Computed values

When Ti on Hf's site next to a vacancy of O in HfO2 (Pca21) (charge -1, spin 1/2, on the O site with 4 Hf at a mean 2.18 Å, about C1 symmetry, nucleus: Hf with 6 O at 2.04 to 2.21 Å, 3.35 Å from the atom with the most spin) is calculated with DFT-HSE06 (remark: the electron may be partly the host's own), the net spin on the atom (in its Voronoi cell) is 0.016 electrons and the net d spin on the atom (in its PAW sphere) is 0.010 electrons. We ran DD-PBE0 on HSE06 geometries on the Ga-O pair (Ga_Si–O_C) in 4H-silicon carbide (P63mc) (4H polytype, charge 0, spin 1/2, on the hexagonal site of Si and the quasi-cubic site of C, about C1 symmetry, nucleus: Si with 3 C at 1.85 Å, with the most spin) and found that its net spin on the atom (in its Voronoi cell) is 0.355 electrons. When the Bi-vacancy pair (Bi_Si–V_Si) in diamond cubic silicon (Fd-3m) (charge 0, spin 1/2, about Cs symmetry, nucleus: Si with 4 Si at 2.36 Å, 6.66 Å from the atom with the most spin) is calculated with PBEsol on HSE06 geometries (remark: the ground state is unsure; may be spin-contaminated), the net spin on the atom (in its Voronoi cell) is -0.011 electrons. We ran DD-PBE0 on HSE06 geometries on Al on Si's site next to B on Si's site in Si2N2O (Cmc21) (charge +1, spin 3/2, about C1 symmetry, nucleus: Si with 1 O at 1.61 Å and 3 N at 1.69 to 1.78 Å, 1.78 Å from the atom with the most spin) and found that its net spin on the atom (in its Voronoi cell) is -0.002 electrons. When Y on La's site next to a vacancy of O in hexagonal La2O3 (P-3m1) (charge +1, spin 1/2, on the O site with 6 La at a mean 2.73 Å, about Cs symmetry, nucleus: La with 7 O at 2.35 to 2.78 Å, 6.14 Å from the atom with the most spin, mean of 2 alike) is calculated with DFT-HSE06, the net spin on the atom (in its Voronoi cell) is 0.001 electrons. When the Al-Ti pair (Al_Si–Ti_Hf) in hafnon (hafnium silicate) (charge +2, spin 3/2, about C1 symmetry, nucleus: Si with 4 O at 1.60 to 1.66 Å, 3.52 Å from the atom with the most spin) is calculated with r2SCAN on HSE06 geometries, the net spin on the atom (in its Voronoi cell) is -0.010 electrons. We ran DD-PBE0 on HSE06 geometries on the C-Y pair (C_O–Y_Zr) in ordered Hf0.5Zr0.5O2 (Pc) (polar orthorhombic phase, Hf and Zr in alternate (001) planes, charge 0, spin 1/2, on the O site with 2 Hf and 1 Zr at a mean 2.11 Å, about C1 symmetry, nucleus: Hf with 6 O at 2.09 to 2.38 Å and 1 C at 2.21 Å, 2.21 Å from the atom with the most spin) (remark: this charge is never the stable one) and found that its net spin on the atom (in its Voronoi cell) is 0.064 electrons. When the N-Nb pair (N_O–Nb_Zr) in monoclinic zirconium dioxide (charge +1, spin 1/2, on the O site with 3 Zr at a mean 2.09 Å, about C1 symmetry, nucleus: Zr with 6 O at 2.03 to 2.27 Å and 1 N at 2.25 Å, 2.25 Å from the atom with the most spin) is calculated with r2SCAN on HSE06 geometries (remark: this charge is never the stable one), the net spin on the atom (in its Voronoi cell) is -0.009 electrons. When Ag on the Ti site (Ag_Ti) in antiferrodistortive STO (charge -1, spin 1, about C1 symmetry, nucleus: Ti with 6 O at 1.88 to 2.05 Å, 3.93 Å from the atom with the most spin, mean of 2 alike) is calculated with r2SCAN on HSE06 geometries (remark: some of the distortion may be the host's own), the net spin on the atom (in its Voronoi cell) is 0.021 electrons.